Calculated properties

BaPbFeBiO6 [F-43m], spins alternating (111) planes; DFT-r2SCAN (remark: doubtful: it includes the strain energy of another functional's geometry); energy difference E − E(FM start): -205.3 meV per Fe atom
hexagonal YFO [P6_3/mmc], spin-restricted; DFT (LDA) (remark: doubtful: it includes the strain energy of another functional's geometry); energy difference E − E(FM start): 656.5 meV per Fe atom
hexagonal Fe6GaSb [P-6m2], spin-restricted; DFT-PBE (remark: doubtful); energy difference E − E(FM start): 395.3 meV per Fe atom
FeNbAs2Cl2 [P-6m2], spins alternating (10-10) planes; DFT-PBEsol (remark: doubtful: it includes the strain energy of another functional's geometry); energy difference E − E(FM start): -12.29 meV per Fe atom
hexagonal iron monoselenide [P6_3/mmc], spin-restricted; DFT (LDA) (remark: doubtful: it includes the strain energy of another functional's geometry); energy difference E − E(FM start): -70.20 meV per Fe atom
rhombohedral Fe2InO4 [R-3m], antiferromagnetic order between adjacent (10-10) planes; DFT-PBE (remark: doubtful: it includes the strain energy of another functional's geometry); energy difference E − E(FM start): -117.8 meV per Fe atom
orthorhombic SnFeGe [Ima2], antiferromagnetic order between adjacent (110) planes; DFT-r2SCAN (remark: doubtful: it includes the strain energy of another functional's geometry); energy difference E − E(FM start): 166.0 meV per Fe atom
mawbyite (H2PbFe2As2O10), spin-restricted; DFT (LDA) (remark: doubtful: it includes the strain energy of another functional's geometry); energy difference E − E(FM start): 258.5 meV per Fe atom
rhombohedral Fe2BiAsO6 [R3], spin-restricted; SCAN (remark: doubtful: it includes the strain energy of another functional's geometry); energy difference E − E(FM start): 731.5 meV per Fe atom
γ′-Fe4C, antiferromagnetic order between adjacent (111) planes; DFT (LDA) (remark: doubtful: it includes the strain energy of another functional's geometry); energy difference E − E(FM start): 95.63 meV per Fe atom
D019 Fe3Sn, spin-restricted; DFT (LDA) (remark: doubtful: it includes the strain energy of another functional's geometry); energy difference E − E(FM start): 255.2 meV per Fe atom
β-iron monoboride, antiferromagnetic order between adjacent (010) planes; PW91 (remark: doubtful: it includes the strain energy of another functional's geometry); energy difference E − E(FM start): 55.70 meV per Fe atom
hexagonal Sc2FeO3S [P-6m2], antiferromagnetic order between adjacent (0001) planes; MS2 (remark: doubtful: it includes the strain energy of another functional's geometry); energy difference E − E(FM start): -1.03 meV per Fe atom
Ba2FeNbO6 [Amm2], no spin; DFT-PBEsol (remark: doubtful: it includes the strain energy of another functional's geometry); energy difference E − E(FM start): 728.2 meV per Fe atom
FeSiO3 [C2/c], no spin; LDA+U (remark: doubtful: it includes the strain energy of another functional's geometry); energy difference E − E(FM start): 2460 meV per Fe atom
tetragonal Sr2FeO3Cl [P4/nmm], antiferromagnetic order between adjacent (100) planes; DFT-r2SCAN (remark: doubtful: it includes the strain energy of another functional's geometry); energy difference E − E(FM start): -4.41 meV per Fe atom
NaLiFe2F6 [Amm2], spins alternating (100) planes; DFT-r2SCAN (remark: doubtful: it includes the strain energy of another functional's geometry); energy difference E − E(FM start): -12.41 meV per Fe atom
hexagonal LaFe3Si2 [P6/mmm], antiferromagnetic order between adjacent (0001) planes; PW91 (remark: doubtful: it includes the strain energy of another functional's geometry); energy difference E − E(FM start): -17.29 meV per Fe atom
inverse trirutile iron(III) tellurate, antiferromagnetic order between adjacent (100) planes; r2SCAN+rVV10 (remark: doubtful: it includes the strain energy of another functional's geometry); energy difference E − E(FM start): -782.0 meV per Fe atom
orthorhombic FeGeSi [Ima2], antiferromagnetic order between adjacent (110) planes; DFT-PBE (remark: doubtful: it includes the strain energy of another functional's geometry); energy difference E − E(FM start): 120.2 meV per Fe atom
orthorhombic BaFe2P2I2 [Immm], spin-restricted; DFT-PBEsol (remark: doubtful); energy difference E − E(FM start): 66.82 meV per Fe atom
BiFeO3 [R3c], spins alternating (0001) planes; DFT-r2SCAN (remark: doubtful: it includes the strain energy of another functional's geometry); energy difference E − E(FM start): -584.3 meV per Fe atom
tetragonal MgFe3Se4 [P-4m2], antiferromagnetic order between adjacent (110) planes; PW91 (remark: doubtful: it includes the strain energy of another functional's geometry); energy difference E − E(FM start): -174.0 meV per Fe atom
tetragonal Fe2PtPd [P4/mmm], antiferromagnetic order between adjacent (110) planes; PW91 (remark: doubtful: it includes the strain energy of another functional's geometry); energy difference E − E(FM start): 61.18 meV per Fe atom
tetragonal ZrFe4Al8 [I4/mmm], antiferromagnetic order between adjacent (101) planes; LAK (remark: doubtful: it includes the strain energy of another functional's geometry); energy difference E − E(FM start): 417.3 meV per Fe atom
alpha-HFeO2, antiferromagnetic order between adjacent (010) planes; r2SCAN+rVV10 (remark: doubtful: it includes the strain energy of another functional's geometry); energy difference E − E(FM start): -274.8 meV per Fe atom
trigonal InFe2GaO6 [P-3m1], antiferromagnetic order between adjacent (0001) planes; PBE+U (remark: doubtful: it includes the strain energy of another functional's geometry); energy difference E − E(FM start): -28.12 meV per Fe atom
hexagonal iron monogermanide [P6/mmm], spin-restricted; revTPSS (remark: doubtful: it includes the strain energy of another functional's geometry); energy difference E − E(FM start): 283.1 meV per Fe atom
Fe3Se4 [C2/m], no spin; DFT-PBE (remark: doubtful: it includes the strain energy of another functional's geometry); energy difference E − E(FM start): 41.25 meV per Fe atom
Fe2SiP [Pmc21], no spin; DFT-PBEsol (remark: doubtful: it includes the strain energy of another functional's geometry); energy difference E − E(FM start): -8.19 meV per Fe atom
rhombohedral Fe2Pt3 [R-3m], antiferromagnetic order between adjacent (11-20) planes; PW91 (remark: doubtful: it includes the strain energy of another functional's geometry); energy difference E − E(FM start): -103.7 meV per Fe atom
orthorhombic KNaFe4As4 [Cmmm], antiferromagnetic order between adjacent (001) planes; DFT (LDA) (remark: doubtful: it includes the strain energy of another functional's geometry); energy difference E − E(FM start): 32.58 meV per Fe atom